Calculated properties

We ran PBE+D3 on In8Al4P10SbAs (Cm) and found that its directional harmonic mean hole mass ⟨1/m_h*⟩⁻¹ is 0.183 mₑ and its energy of mixing ΔE_mix (reference states: In4Al2P5As and In4Al2P5Sb, both in space group Pm) is 0.951 meV/atom.
When a (100)-oriented surface of argutite (GeO2) (8.9 Å thick) is calculated with PBEsol, the specific surface energy is 1.1 J m-2.
We ran r2SCAN+rVV10 on a Ge atom occupying a Bi lattice site (Ge_Bi) in Na3BiO4 (P2/c) (1 out of 4) (remark: doubtful: it includes the strain energy of another functional's geometry) and found that its substitutional energy is -0.9 eV.
When the (010) surface of α-SnS (Pnma) (8.0 Å film) is calculated with LAK, the VBM depth below vacuum is 5.2 eV. Experiment gives SnS (Pnma) an ionisation energy of 4.71 eV (single crystal, 300 K, XPS).
When MnBi(11-20) (P63/mmc) (6.2 Å thick) is calculated with LDA, the WF is 4.4 eV.
We ran PBEsol on K4ZnCSe(11-20) (R3m) (5.5 Å thick) and found that its VBM depth below vacuum is 0.9 eV.
We ran PBE on α-LiFeO2-type LiInO2(001) (9.5 Å thick) and found that its computed direct gap E_g,dir is 1.623 eV.
When a neutral As antisite on the Ge site (As_Ge) in ZnGeAs2 (R3m) (28-atom supercell, elemental reference states) is calculated with PET-OMAD-S (machine-learned potential), the formation energy is 0.8 eV.
When InAl3As4 (Cm) is calculated with PBE, the computed max. energy gap near E_F is 1.218 eV and the computed energy separation between the highest filled and lowest empty states is 1.218 eV.
When Pb6S3SeTe2(100) (C2/m) (6.6 Å thick) is calculated with PBE, the VBM depth below vacuum is 4.4 eV.
We ran PBEsol on Ba2CaPbNb4O12 (I4/mmm) and found that its shear sound speed (polycrystalline) is 3.236 km s⁻¹ and its elastic Debye temperature θ_D is 457.3 K.
We ran PBEsol on ScS (Immm) and found that its cell length a is 3.641 Å, its unit cell dimension b is 3.644 Å, its cell length c is 5.155 Å, its ρ is 3.740 g/cm³, its mean nearest-neighbour distance is 2.576 Å and its average distance between Sc and its 6 nearest neighbours is 2.576 Å. As measured, ScS (Fm-3m) has a density of 3.59 g/cm³ (pycnometry).